## Hf3Si2 in P4/mbm, point defect Cu_Hf (6-fold site), substituted fraction x = 1/18
LDA results
remark: doubtful: it includes the strain energy of another functional's geometry
substitution energy: 3.01 eV

## Co6Ni7Cu in P3m1
HSE06 results
remark: doubtful: the cell isn't fully relaxed
density of states within about 0.4 eV of the Fermi level: 0.402 states/eV per atom
spin polarisation near the Fermi level: -44.54 %
largest spin moment on one atom: 2.141 μB

## Al5Ti2Zr in I4/mmm, point defect Ge_Al (next to 8 Al and 4 Zr), substituted fraction x = 1/25
HISS results
density of states within about 0.4 eV of the Fermi level: 0.332 states/eV per atom

## PRhS in P213
r2SCAN results
theoretical band gap: 1.68 eV

## Hf2Mo3Nb in R-3m, point defect W_Hf, substituted fraction x = 1/8
r2SCAN results
lattice constant a: 5.327 Å
lattice constant c: 13.27 Å
mean distance from the doped site to its 16 nearest neighbours: 3.157 Å
change in volume per atom: -1.249 %

## S4Se2TaW2 in Cm, 2D form, number of layers: 1
rVV10 results
formation energy: -0.74 eV/atom

## Bi2CoHf4 in C2/c
SG4 results
density of states within about 0.4 eV of the Fermi level: 0.789 states/eV per atom

## Al6As3PSb2 in P3m1, neutral point defect Va_As (site 1 of 3), 48-atom supercell, referenced to the pure elements
SevenNet-0+D3(BJ) (machine-learned potential) results
formation energy: 2.63 eV

## Zr3TaWC5 in Cm, neutral Ta-on-Zr antisite (site 3 of 3), 30-atom cell
r2SCAN+SOC results
density of states within about 0.4 eV of the Fermi level: 0.257 states/eV per atom

## IrMg4Rh3 in R-3m, (10-10) surface, 6.3 Å thick film
PBEsol results
density of states within about 0.2 eV of the Fermi level: 0.922 states/eV per atom

## Ga2Al3 in R-3m, (10-11) surface, 7.5 Å film
r2SCAN results
work function: 4.28 eV

## ordered Hf4Al0.5Ga1.5S in P1
r2SCAN results
mean distance from Al to its nearest neighbour: 2.468 Å